{"compound": "H₃O⁺-mediated Si–O bond hydrolysis in Si(OSiH₃)F₂–OSiH₃ (SiO₂ cluster model) in aqueous solution", "system": "1 further explicit water, [etchant] = 1 M, associative path, not the lowest found", "method": "PBE0-D3(BJ)/SMD//B3LYP-D4", "remark": "this method missed its lab check; with so few waters the barrier may be far off", "Gibbs free energy of activation ΔG‡ at 25 °C for the greatest climb from the reactants or any previously reached minimum [kJ mol⁻¹]": 113.0}
{"compound": "AlF₃(ads) → AlF₂(ads) + F(ads) on Al-terminated D023-ZrAl₃(110)", "method": "harmonic transition-state theory on optB88-vdW//rev-vdW-DF2", "remark": "the same calculation in rev-vdW-DF2 missed its lab check on barriers", "log10(kf/s⁻¹) at 200 °C": 7.5, "log10(kf/s⁻¹) at 300 °C": 8.5, "log10(kf/s⁻¹) at 400 °C": 9.2, "log10 of the backward rate constant in site⁻¹ s⁻¹ at 300 °C and unit coverages": 10.8, "log₁₀ of the surface reaction probability per collision from the gas phase at 300 °C": 0.0}
{"compound": "gallium zinc oxide (amorphous, 5 Ga per 1 Zn)", "system": "Zn atom (bonded to 5 O; to 4 O without the defect; 3.28 Å from the defect) at interstitial H (charge -1; as H on metal; nearest metals Ga at 1.5 Å, Ga at 2.4 Å, Ga at 2.6 Å, Ga at 3.0 Å and Ga at 3.1 Å)", "method": "r²SCAN", "remark": "such values missed their lab check; a learned potential made the glass; usually not the lowest form at this charge", "⁶⁷Zn C_Q [MHz]": 13.4, "asymmetry parameter η of the electric field gradient tensor": 0.66}
{"compound": "H-covered 4H-SiC(0001) face (H:Si = 1:1 in the top layer) after 6.1 H per nm² are replaced by I", "system": "periodic surface cell, 0.98 nm² in area", "method": "r²SCAN+rVV10", "remark": "from a provisional projection; on the hexagonally stacked one of this polytype's two terraces", "mean ICOHP per I–Si bond, added I with 1 Si neighbours [eV]": -5.42, "ICOBI-derived mean bond order of I–Si bonds formed by added I having 1 Si in the first coordination shell": 0.91}
{"compound": "zinc-blende GaAs", "space_group": "F-43m", "system": "Ga on As's site next to Te on As's site, charge 0, spin 1/2, about Cs symmetry, nucleus: Ga with 4 Ga at 2.38 to 2.56 Å, part of the defect and with the most spin", "method": "r²SCAN on HSE06 geometries", "site spin magnetisation (Voronoi-cell integration) [electrons]": 0.231}
{"compound": "SiCl₂CH₃(ads) → SiClCH₃(ads) + Cl(ads) on CoSi₂(110) with mixed Co/Si termination", "method": "r²SCAN+rVV10//rev-vdW-DF2", "remark": "not checked against measurements", "reaction energy with each species adsorbed separately [eV]": -0.07}
{"compound": "cubic diamond (carbon)", "system": "(O_C–N_C) defect complex, charge 0, spin 1/2, about Cs symmetry, nucleus: O with 2 C at 1.39 Å, part of the defect, 2.01 Å from the atom with the most spin", "method": "HSE", "principal component of A(¹⁷O) with the smallest absolute value [MHz]": -199, "intermediate-magnitude principal value of the ¹⁷O hyperfine tensor [MHz]": -200, "largest-magnitude principal value of the ¹⁷O hyperfine tensor [MHz]": -244, "A_iso^core(¹⁷O) [MHz]": 8.44}
{"compound": "the reaction Ru(Me-amd)2(CO)2* → Ru(CH3NC(CH3)NCH2)(Me-amd)(CO)2* + H* on Ru(10-15) precovered with 5.9 Si per nm²", "system": "1.69 nm² cell, Me-amd: N,N'-dimethylacetamidinate", "method": "rev-vdW-DF2", "remark": "this method missed its lab check on clean surfaces' barriers; an adsorbed state may be short-lived", "barrier height from the adsorbed reactant to the transition state [eV]": 0.89}
{"compound": "surface reaction CH₂C(O)O* + O* ⟶ CHC(O)O* + OH* on the Rh(100) slab", "method": "r²SCAN+rVV10//rev-vdW-DF2", "remark": "not checked against measurements", "reaction energy with each species adsorbed separately [eV]": 0.24}
{"compound": "ruthenium aluminide", "space_group": "Pm3̄m", "system": "under [210] uniaxial tensile stress", "method": "r²SCAN", "remark": "past the first instability in r2SCAN", "transverse strain perpendicular to the loading direction and to [001] at 17.5% tensile strain [%]": -3.7, "transverse strain perpendicular to the loading direction and to [001] at 19.1% tensile strain [%]": -4.0, "transverse strain perpendicular to the loading direction and to [001] at 19.7% tensile strain [%]": -4.2, "transverse strain perpendicular to the loading direction and to [001] at 20% tensile strain [%]": -4.3, "transverse strain perpendicular to the loading direction and to [001] at 20.6% tensile strain [%]": -4.4, "transverse strain perpendicular to the loading direction and to [001] at 21.2% tensile strain [%]": -4.4}
{"compound": "amorphous HfO2", "system": "reaction Hf-O + H2S → Hf-SH + H-O of one molecule with one Hf-O bond, at one 2.08 Å bond picked for a low transition state and for a low product, with the attacked Hf bonded to 6 O, and the leaving O to 3 Hf at angles of 106° and 147° to the bond, with the molecule beside it, before it reacts", "method": "r²SCAN+rVV10", "remark": "a learned potential made the glass; other bonds change too", "Bader atomic charge Q of the attacked hafnium centre [e]": 2.63, "leaving O Bader charge [e]": -1.31, "Bader charge on the S atom of the molecule [e]": -0.39, "Bader effective charge of the H atom that undergoes transfer [e]": 0.20}
{"compound": "diffusion of the Ni vacancy along the coincidence interface of NiAl(110) with O-terminated α-quartz SiO2(0001)", "system": "commensurate 15:8 interface supercell, rotated 30°, SiO₂ strained 2.9%/0.8%", "method": "r²SCAN", "remark": "this method missed its lab check; an idealized interface", "diffusion barrier along [001] [eV]": 1.63, "diffusion barrier along [11̄0] [eV]": 2.15, "excess migration barrier over bulk for the easiest direction [eV]": -1.16, "migration barrier in the easiest direction minus the bulk's, plus the segregation energy [eV]": -2.28}